P42/nmc tetragonal Hf$_{0.5}$Zr$_{0.5}$O$_{2}$, Sc on 12.5% of cation sites, compensating O vacancies on 3.12% of O sites (in-plane lattice fixed to the polar phase's (001) plane at 0% biaxial strain, most stable orientation of this phase, one Hf$_{14}$Zr$_{14}$Sc$_{4}$O$_{62}$ special quasirandom structure) was studied in r2SCAN+rVV10 (remark: this method missed its lab check), where its mean static permittivity (at fixed strain) equals 54.3, its static permittivity normal to the film (at fixed strain, with its fourfold axis in the film's plane) equals 66.1, its lowest principal static permittivity (at fixed strain) equals 19.6, its middle principal static permittivity (at fixed strain) equals 54.6 and its highest principal static permittivity (at fixed strain) equals 88.7.

HfO$_{2}$:Ba (3.12 cat%) in the monoclinic P21/c phase with compensating V_O on 1.56% of sites (in-plane lattice fixed to the polar phase's (111) plane at 0% biaxial strain, most stable orientation of this phase, one Hf$_{31}$BaO$_{63}$ special quasirandom structure) was studied in r2SCAN+rVV10 (remark: the monoclinic phase is strongly distorted), where its volume per cation site equals 35.24 Å³ and its mean in-plane stress (positive if tensile) equals 2.2 GPa.

A C atom (bonded to 3 H and Al; one of 2 alike) of intact adsorbed AlMe2Cl on OH-covered 4H-SiC (0001) face (one OH per topmost silicon atom) (adsorbed at a surface density of 1.02 × 10¹⁴ per cm²) was studied in PBEsol ΔSCF on r2SCAN+rVV10 geometries (remark: not checked against measurements; an idealized termination), where its core-level C 1s binding-energy shift (relative to C bonded to 3 H and Al in gaseous AlMe2Cl) equals -2.32 eV.

Within ωB97M-V//ωB97X-D3(BJ), the reaction SnH$_{2}$I(g) + e⁻ → SnH$_{2}$⁺(g, loosely bound complex) + I(g) + 2e⁻ (remark: not checked against measurements) is found to have a thermochemical threshold energy at 0 K of 9.36 eV.

Within r2SCAN+rVV10, free-standing rs-ZnO(100) (bulk space group Fm-3m, thickness of 8 cation layers) (without adsorbed species) (remark: not checked against measurements; the k-mesh can miss a band edge) is found to have an ionisation energy (mean of both faces) of 5.26 eV, an electron affinity (mean of both faces) of 3.86 eV and a calculated band gap (counting any surface states) of 1.40 eV.

Within ωB97M-V/SMD//B3LYP-D4, the breaking of the Si-O bond in a cluster model of SiO$_{2}$, SiF$_{3}$-OSi(OSiH$_{3}$)$_{3}$, on reaction with OH⁻ in the aqueous phase (associative attack at 1 molar etchant, with 3 more water molecules included explicitly) (remark: this method missed its lab check; the change with temperature is unreliable) is found to have a Gibbs energy barrier at 80 °C (largest rise from the reactants or any minimum reached first) of 71.4 kJ/mol and a log10 of the Eyring rate per bond in s⁻¹ (80 °C, 1 mol/L of etchant) of 2.3.

The reaction GaCH3(g) + H* → GaH(CH3)* (insertion in a surface bond) at a surface P atom on H-covered In0.5Ga0.5P(001)-2×2 (one H on each dimer, 1.28 nm² cell) was studied in ωB97M-V//r2SCAN+rVV10 (remark: not checked against measurements; one random arrangement of the alloy), where its adsorption energy before reaction (negative if bound) equals -0.54 eV and its reaction energy (from the separated reactants to the product) equals -1.35 eV.

Within RPBE, a lattice vacancy in hcp Co (in the most stable geometry along its diffusion pathway) (remark: this method missed its lab check) is found to have a relaxation volume of -3.1 Å³.

interstitial H in amorphous In-Zn oxide (In:Zn = 1:3) (charge +1, as a hydroxyl whose O is bonded to Zn at 1.97 Å, Zn at 2.07 Å, Zn at 2.15 Å, with the next O 1.67 Å from H) was studied in r2SCAN (remark: a learned potential made the glass; this method's wavenumbers just missed their lab check), where its harmonic O-H stretch wavenumber equals 2916 cm-1, its O-H bond length equals 1.006 Å and its Bader charge of H equals 0.62 e.

A Si atom (bonded to 4 O at 1.62 to 1.66 Å; 2.7 Å into the amorphous SiO2 from the Si/SiO2 interface at the channel's upper face) in a stack of (001) silicon with HfO$_{2}$ over a nitrogen-containing SiO$_{2}$ interlayer was studied in PBEsol ΔSCF on HSE06 geometries (remark: atoms' shifts narrowly missed their lab check; one small model of the interface; the frozen core made Si's shifts 12% too large in test molecules; includes this model's interface dipole), where its core-level Si 2p binding-energy shift (relative to the mean line inside the Si) equals 3.12 eV, its initial-state part of the Si 2p shift (relative to the mean line inside the Si) equals 1.29 eV and its final-state (screening) part of the Si 2p shift (relative to the mean line inside the Si) equals 1.83 eV.

An As-on-Ga substitution in wurtzite GaN in P6$_{3}$mc (net magnetization 0 μB (q = +2), 1 μB (q = +1)) was studied in HSE06 (remark: one charge is never the lowest (negative U); such barriers missed their lab check, and real ones can be far lower), where its classical capture barrier from the configuration-coordinate curves (hole capture at charge +1) equals 0.44 eV.

Within r2SCAN, an In atom (bonded to 6 O; 3.84 Å from the defect) at interstitial H (charge +1; as a hydroxyl; nearest metals In at 2.9 Å, In at 2.9 Å, In at 2.9 Å, In at 3.1 Å and In at 3.1 Å) in amorphous In2O3 (remark: not checked against measurements; a learned potential made the glass; without the cell's charged background, about 0.2 eV higher per unit of positive charge; with the core hole its sign may differ) is found to have an initial-state In 1s binding-energy shift (relative to its element's mean in the defect-free film) of 0.06 eV and an initial-state In 1s binding-energy shift (relative to the same atom without the defect) of -0.04 eV.

Within r2SCAN, an O atom (bonded to 1 In and 2 Ga; 2.73 Å from the defect) at an O vacancy (charge +2; the missing O was bonded to 3 In and 1 Ga; nearest metals Ga at 2.0 Å, In at 2.3 Å, In at 2.5 Å, In at 2.7 Å and In at 3.3 Å) in amorphous indium gallium oxide with an atomic In:Ga ratio of 1:1 (remark: such values missed their lab check; a learned potential made the glass) is found to have a quadrupole coupling C_Q of ¹⁷O of 4.06 MHz and a field-gradient asymmetry η of 0.56.

Within r2SCAN-D4//ωB97X-D3(BJ), the gas-phase dissociative ionization e⁻ + BH(NEtMe) → B(NEtMe) + H⁺ + 2 e⁻ (remark: not checked against measurements) is found to have a thermochemical threshold energy at 0 K of 16.86 eV.

Within scalar-relativistic r2SCAN, an isolated pair of neutral Zn and Br atoms (lowest electronic state found, positive if the Br end is positive) is found to have a dipole moment (2 Å apart) of -1.18 D and a dipole moment (2.2 Å apart) of -2.03 D.

polar orthorhombic (Pca21) Hf0.5Zr0.5O2 with Si on 6.25% of the cation sites ((001) film at -2% biaxial strain, one quasi-random Hf15Zr15Si2O64 cell, single domain, axis 1 the long one and 3 along the polarization as counted from fluorite) was studied in r2SCAN+rVV10 (remark: not checked against measurements), where its elastic constant C11 equals 375 GPa, its elastic constant C22 equals 387 GPa, its elastic constant C33 equals 415 GPa, its elastic constant C23 equals 136 GPa, its elastic constant C13 equals 118 GPa and its elastic constant C12 equals 159 GPa.